Compound & System & Theory & Remark & Result \\
\hline
elementary step CHCHC* + * → CHC* + CH* on Ru(0001) & - & harmonic transition-state theory on RPBE//rev-vdW-DF2 & - & log10 of the forward rate coefficient in s⁻¹ at 200 °C 4.1; log10 of the forward rate coefficient in s⁻¹ at 300 °C 5.8; log10 of the forward rate coefficient in s⁻¹ at 400 °C 6.9; log₁₀(k_−1/s⁻¹), reverse step, per site with θ = 1 for each reacting adsorbate, T = 300 °C 2.5 \\
the reaction SiCl2CH3* → CH3* + SiCl2* on Ni-terminated δ-Ni2Si(100) (axes b < a < c) & - & harmonic transition-state theory on RPBE//rev-vdW-DF2 & - & log10 of the forward rate coefficient in s⁻¹ at 200 °C 3.9; log10 of the forward rate coefficient in s⁻¹ at 300 °C 5.4; log10 of the forward rate coefficient in s⁻¹ at 400 °C 6.5; log₁₀(k_−1/s⁻¹), reverse step, per site with θ = 1 for each reacting adsorbate, T = 300 °C 10.3 \\
*CF2C(O)O → *CFC(O)O + *F over Ir(111) & - & harmonic transition-state theory on r2SCAN+rVV10//rev-vdW-DF2 & the same calculation in rev-vdW-DF2 missed its lab check on barriers & log10 of the forward rate coefficient in s⁻¹ at 200 °C 7.2; log10 of the forward rate coefficient in s⁻¹ at 300 °C 8.3; log10 of the forward rate coefficient in s⁻¹ at 400 °C 9.0; log₁₀(k_−1/s⁻¹), reverse step, per site with θ = 1 for each reacting adsorbate, T = 300 °C 7.8 \\
dissociation of adsorbed Mo(NH2)F2 into adsorbed Mo(NH)F2 and H on Mo/N-terminated β-Mo2N(001) & - & harmonic transition-state theory on rev-vdW-DF2 & this method missed its lab check on barriers & log10 of the forward rate coefficient in s⁻¹ at 200 °C 2.9; log10 of the forward rate coefficient in s⁻¹ at 300 °C 4.7; log10 of the forward rate coefficient in s⁻¹ at 400 °C 6.0; log₁₀(k_−1/s⁻¹), reverse step, per site with θ = 1 for each reacting adsorbate, T = 300 °C 2.0 \\
CH3C(C)CH* → CH3CC* + CH* on Al/Co-terminated CoAl(110) & - & harmonic transition-state theory on rev-vdW-DF2 & this method missed its lab check on barriers & log10 of the forward rate coefficient in s⁻¹ at 200 °C 6.2; log10 of the forward rate coefficient in s⁻¹ at 300 °C 7.4; log10 of the forward rate coefficient in s⁻¹ at 400 °C 8.3; log₁₀(k_−1/s⁻¹), reverse step, per site with θ = 1 for each reacting adsorbate, T = 300 °C 2.4 \\
splitting of surface-bound AlH2(N(CH3)3) into surface-bound AlH2 and N(CH3)3 fragments on the (111) face of nickel & - & harmonic transition-state theory on RPBE//rev-vdW-DF2 & only an estimate, as no saddle converged; a reactant or product has no intact minimum; further bonds break past the saddle & log10 of the forward rate coefficient in s⁻¹ at 200 °C -4.2; log10 of the forward rate coefficient in s⁻¹ at 300 °C -1.4; log10 of the forward rate coefficient in s⁻¹ at 400 °C 0.5 \\
H atom transfer from adsorbed Si2H6 to the Si-terminated (112) surface of tetragonal MoSi2, leaving SiH3SiH2* & - & harmonic transition-state theory on optB88-vdW//rev-vdW-DF2 & the same calculation in rev-vdW-DF2 missed its lab check on barriers & log10 of the forward rate coefficient in s⁻¹ at 200 °C 7.4; log10 of the forward rate coefficient in s⁻¹ at 300 °C 8.2; log10 of the forward rate coefficient in s⁻¹ at 400 °C 8.8; log₁₀(k_−1/s⁻¹), reverse step, per site with θ = 1 for each reacting adsorbate, T = 300 °C -1.0; log10 of the reactive sticking probability at 300 °C -3.1 \\
reaction Ru(acac)2(CO)2* → Ru(CH3C(O)CC(CH3)O)(acac)(CO)2* + H* on Al-terminated RuAl(100) precovered with 1.9 acac per nm² & 1.61 nm² cell, acac: acetylacetonate & harmonic transition-state theory on r2SCAN+rVV10//rev-vdW-DF2 & the same calculation in rev-vdW-DF2 missed its lab check on clean surfaces' barriers; the barrier may be too high, as the path starts above the reactants' lowest state; may be too fast, as any rise to the separated fragments isn't counted & log10 of the forward rate coefficient in s⁻¹ at 200 °C 4.1; log10 of the forward rate coefficient in s⁻¹ at 300 °C 5.5; log10 of the forward rate coefficient in s⁻¹ at 400 °C 6.5 \\